We ran HSE06 on GdAlH6 [R-3m] and found that its theoretical bandgap energy is 2.7 eV.

When a (0001)-oriented D019 Co3Pt surface (film thickness 8.2 Å) is calculated with HSEsol, the theoretical bandgap energy is 0.0 eV.